First-principles data

PBEsol+DMFT run on Ba2NbMoO6 [Fm-3m], Cr substituting for Mo, 1 in 4 finished: maximum long-time d-shell magnetic moment in the paramagnetic phase = 2.916 μB, max. d-shell μ_inst = 3.053 μB
MACE-MPA-0 (machine-learned potential) run on orthorhombic intermetallic SrMgPtGa2 [Imm2] finished: bulk modulus = 51 GPa
DD-RSH-CAM run on rhombohedral NaAg2InCl6 (sodium silver indium chloride) [R3], tin incorporated on the indium sublattice (SnIn), 1/4 substitution finished: calculated energy separation between the highest filled and lowest empty states = 2.206 eV, net spin magnetisation per cell = 1 μB, highest spin moment of any atom = 0.392 μB
DFT (PBEsol) run on Cs2ZnCl5 [P4/mmm] finished: cell volume per atom = 31 Å^3/atom
HSE06 hybrid DFT run on monoclinic Be2Cd5S4Te4Zn [Cm] finished: cell volume per atom = 26 Å^3/atom
HISS run on trigonal La9In3N2 (lanthanum indium nitride) [P-3m1], neutral carbon interstitial (C_i), cell size N_atoms = 28 finished: electronic density of states near the Fermi level (within about 0.4 eV) = 0.440 states/eV per atom
r2SCAN meta-GGA run on Zr8In2C3N3 [P-3m1], neutral C vacancy (site 1 of 2), 48-atom cell, from the pure elements finished: formation enthalpy = 2.1 eV
r2SCAN meta-GGA run on cubic Ba2As (barium arsenide) [Fm-3m], (110) surface plane, 13.6 Å thick finished: mean nearest-neighbour (NN) spacing = 3.349 angstrom, extent of the slab's atomic coordinates along the surface normal = 11.18 angstrom, minimum interatomic distance = 3.330 angstrom
HSE06 hybrid DFT run on monoclinic Na4LiRuO4 (sodium lithium ruthenium oxide) [C2] finished: highest spin moment of any atom = 2.320 μB, energy relative to the composition-weighted average of Li5RuO4 and Na5RuO4 in their C2/m forms = 36.52 meV atom⁻¹
r2SCAN meta-GGA run on orthorhombic intermetallic Ba2Pt5Au5 [Pmmm], silver incorporated on the gold sublattice (AgAu) (6-fold site), 1/10 substitution finished: energy of substitution = 0.3 eV
HLE17 run on monoclinic HfSnS4 (hafnium tin sulfide) [C2/c], two-dimensional crystal, N = 2 layers finished: CBM effective mass = 0.55 m_e
HSE12 run on MgPd5Te [P4/mmm] finished: electronic density of states near the Fermi level (within about 0.4 eV) = 0.203 states/eV per atom